formula & space group & functional & remark & theoretical band gap [eV] \\
\hline
RhB & P63/mmc & r²SCAN+rVV10 & - & 0.00 \\
orthorhombic Cs$_2$PdS$_2$ & Immm & PBEsol+DMFT & - & 1.48 \\
monoclinic Sn$_2$BiSbTe$_5$ & Cm & TM & - & 0.00 \\
monoclinic ZnHg$_2$SeTe$_2$ & C2 & DFT (PBEsol) & doubtful: it relaxed to a cell whose proportions differ from the given one's by over 8% & 0.68 \\